{"compound": "3C-SiC", "space_group": "F-43m", "system": "Ga incorporated on the C sublattice (Ga_C), charge state +2, 3 unpaired electrons, free-carrier scattering neglected, defect concentration 1 × 10²⁰ cm⁻³", "method": "r2SCAN + T-matrix and Boltzmann transport", "remark": "this method missed its lab check on dopants that give free carriers; the defect's scattering is probably a little low; leaves out scattering by the defect's spin or reorientation; may not be converged in the phonon mesh", "lattice thermal conductivity (T = 300 K, boundary mean free path Λ_b = 20 nm) [W m⁻¹ K⁻¹]": 28.6, "lattice thermal conductivity (T = 300 K, boundary mean free path Λ_b = 100 nm) [W m⁻¹ K⁻¹]": 60.6, "lattice thermal conductivity (T = 300 K, boundary mean free path Λ_b = 1000 nm) [W m⁻¹ K⁻¹]": 97.9}